Calculated properties

2H-WTe2 [P6_3/mmc] was studied in rVV10, where its lowest optical phonon frequency at Γ (imaginary shown as negative) equals 20.94 cm⁻¹, its lattice thermal conductivity at 300 K, averaged over x, y and z equals 14.52 W/m·K, its lattice thermal conductivity perpendicular to the c axis at 300 K equals 20.54 W/m·K and its lattice thermal conductivity (κ_xx + κ_yy + κ_zz)/3 at 300 K with one isotope per element equals 14.93 W/m·K.
Within PET-OMat-S (machine-learned potential), InAl4N4Sb [R3m] is found to have a lowest optical phonon frequency at Γ (imaginary shown as negative) of 20.65 cm⁻¹.
Within PET-MAD-S 1.6 (machine-learned potential), SnGe5 [Imm2] is found to have a lowest optical phonon frequency at Γ (imaginary shown as negative) of 63.44 cm⁻¹.
Within DFT (PBEsol), Pb4SSe2Te [P2/m] (+1.6% (001) biaxial strain, out-of-plane dimension fixed) is found to have a lowest optical phonon frequency at Γ (imaginary shown as negative) of -44.25 cm⁻¹.
PtPdTi6 [Pm-3] was studied in EAM (force field), where its lowest optical phonon frequency at Γ (imaginary shown as negative) equals 76.13 cm⁻¹.
Within PET-OMAD-S (machine-learned potential), V6C3N2 [C2/m] is found to have a lowest optical phonon frequency at Γ (imaginary shown as negative) of 224.6 cm⁻¹.
Ca3CdO4 [Pmmm] was studied in DFT (PBEsol), where its lowest optical phonon frequency at Γ (imaginary shown as negative) equals 106.1 cm⁻¹, its average high-frequency dielectric constant equals 4.362 and its zero-frequency electronic refractive index (directional average) equals 2.089.
NiCu2Mo [P4/mmm] (with the lattice vectors of MoRu2Ni) was studied in r2SCAN meta-GGA, where its lowest optical phonon frequency at Γ (imaginary shown as negative) equals 125.0 cm⁻¹.
Zn2Mg3Se2Te3 [R3m] was studied in DFT (PBEsol), where its lowest optical phonon frequency at Γ (imaginary shown as negative) equals 25.81 cm⁻¹.
ScGe [Cmcm] was studied in BEEF-vdW, where its lowest optical phonon frequency at Γ (imaginary shown as negative) equals 108.9 cm⁻¹.
InTi2YC [P4/mmm] was studied in DFT (PBEsol), where its lowest optical phonon frequency at Γ (imaginary shown as negative) equals 84.21 cm⁻¹.
Within DFT (PBEsol), ZnHgSe2 [Cm] (2 GPa) is found to have a lowest optical phonon frequency at Γ (imaginary shown as negative) of 18.05 cm⁻¹.
Within DFT (PBEsol), AlGaCu2O4 [Pnnm] is found to have a lowest optical phonon frequency at Γ (imaginary shown as negative) of 61.22 cm⁻¹, an average high-frequency dielectric constant of 5.871 and a zero-frequency electronic refractive index (directional average) of 2.423.
Within MACE-MPA-0 (machine-learned potential), GaSmSe2 [Pm] is found to have a lowest optical phonon frequency at Γ (imaginary shown as negative) of 69.30 cm⁻¹.
ZnAgY4 [P4/mmm] was studied in DFT (PBEsol), where its lowest optical phonon frequency at Γ (imaginary shown as negative) equals 62.36 cm⁻¹, its phonon-limited basal-plane resistivity at 300 K equals 86.80 uOhm cm, its ρ_ph(300 K) along c equals 442.0 uOhm cm, its EPC constant λ equals 0.967 and its electron mean free path λ (300 K) equals 1.773 nm.
Within r2SCAN meta-GGA, NbScBa2O6 [C2/m] (with the lattice vectors of Sr2ScNbO6) is found to have a lowest optical phonon frequency at Γ (imaginary shown as negative) of 93.97 cm⁻¹, an average high-frequency dielectric constant of 4.781 and a zero-frequency electronic refractive index (directional average) of 2.187.
Within HSE06 hybrid DFT, Al3Ru2 [I4/mmm] (biaxial ε_∥ = -4.5%, (110) plane) is found to have a lowest optical phonon frequency at Γ (imaginary shown as negative) of 139.9 cm⁻¹.
antiperovskite InSc3N [Pm-3m] (-3.6% strain along the [110] axis, no transverse cell relaxation) was studied in DFT (PBEsol), where its lowest optical phonon frequency at Γ (imaginary shown as negative) equals 154.7 cm⁻¹.
Zn4CdO5 [I-4m2] was studied in DFT (PBEsol), where its lowest optical phonon frequency at Γ (imaginary shown as negative) equals 56.37 cm⁻¹.
Al5N2Sb3 [Imm2] was studied in PET-OMat-S (machine-learned potential), where its lowest optical phonon frequency at Γ (imaginary shown as negative) equals 61.53 cm⁻¹.
Within PET-OMat-S+D3(BJ) (machine-learned potential), HgCd2MgS4 [Amm2] is found to have a lowest optical phonon frequency at Γ (imaginary shown as negative) of 25.81 cm⁻¹, a lattice thermal conductivity at 300 K, averaged over x, y and z of 2.146 W/m·K and a lattice thermal conductivity (κ_xx + κ_yy + κ_zz)/3 at 300 K with one isotope per element of 2.175 W/m·K.
Ta2Ti2GeSi [P4mm] (+0.75% shear strain between [110] and [001]) was studied in DFT (PBEsol), where its lowest optical phonon frequency at Γ (imaginary shown as negative) equals 83.08 cm⁻¹.
Ca2CoPtN [P4/mmm] was studied in HSE06 hybrid DFT, where its lowest optical phonon frequency at Γ (imaginary shown as negative) equals 47.44 cm⁻¹.
Sn7C [P-43m] (applied [001]–[110] shear of +4.5%) was studied in DFT (PBEsol), where its lowest optical phonon frequency at Γ (imaginary shown as negative) equals 33.45 cm⁻¹.